{"compound": "copper-doped CdTe (F-43m) with a dopant concentration of 9.0×10²⁰ atoms/cm³ (6.25% of the cadmium replaced)", "system": "neutral dopant repeated periodically, cell clamped at the dopant-free r2SCAN+rVV10 lattice, SO coupling ignored", "method": "TASK on r2SCAN geometries", "remark": "not checked against measurements", "mean energy of the majority-spin Cu d level in the valence band above the valence band edge [eV]": -0.51, "bottom of the majority-spin Cu d level in the valence band (above the valence band edge) [eV]": -0.75, "maximum energy of the majority-spin Cu d level in the valence band, relative to the valence band maximum [eV]": -0.23, "fractional occupation of the majority-channel Cu d level in the valence band [%]": 100, "share on Cu of the majority-spin Cu d level in the valence band [%]": 33}